DFT results

crystal & case & functional & remark & result \\
\hline
6-atom Ta cluster on the bare, p(2×2)-reconstructed Si(100) surface with buckled dimers & lowest-energy structure found, unreacted with the surface & DFT-PBEsol & the same calculation in r2SCAN+rVV10 missed its lab check; an atom lies within the surface; a larger cell may hold a lower, longer shape; rests on an intact structure that is metastable against reacting with the surface; the flat form isn't level & E/atom above the bulk metal 0.94 eV; per-atom atomization energy of the supported cluster, to free atoms and the bare surface 8.00 eV; reaction energy for dissociation into adsorbed fragments of 4 and 2 atoms 1.88 eV; reaction energy for dissociation into adsorbed fragments of 3 and 3 atoms 2.84 eV \\
adsorbed Mo cluster of 5 atoms on alpha-cristobalite SiO$_2$ (101) having 4.9 Si-CH$_3$ terminations per nm² & lowest-energy structure found, unreacted with the surface & rev-vdW-DF2 & the same calculation in r2SCAN+rVV10 missed its lab check & E/atom above the bulk metal 3.29 eV; per-atom atomization energy of the supported cluster, to free atoms and the bare surface 3.47 eV \\
a 2-atom Ta cluster on bare TiN(111), ending in Ti & lowest form found, unreacted with the surface & RPBE & the same calculation in r2SCAN+rVV10 missed its lab check; the slab's magnetism may be an artefact & E/atom above the bulk metal 1.30 eV; per-atom atomization energy of the supported cluster, to free atoms and the bare surface 6.18 eV \\
cluster of 6 Al atoms on the bare monoclinic HfO$_2$($\bar{1}$11) surface & lowest-energy structure found, unreacted with the surface & DFT-PBEsol & the same calculation in r2SCAN+rVV10 missed its lab check & E/atom above the bulk metal 0.76 eV; per-atom atomization energy of the supported cluster, to free atoms and the bare surface 3.05 eV; reaction energy for dissociation into adsorbed fragments of 4 and 2 atoms 1.66 eV; reaction energy for dissociation into adsorbed fragments of 3 and 3 atoms 1.90 eV \\
4-atom tungsten nucleus on the surface of monolayer WSe$_2$ & lowest-energy structure found, unreacted with the surface & rev-vdW-DF2 & the same calculation in r2SCAN+rVV10 missed its lab check & E/atom above the bulk metal 3.85 eV; per-atom atomization energy of the supported cluster, to free atoms and the bare surface 4.88 eV \\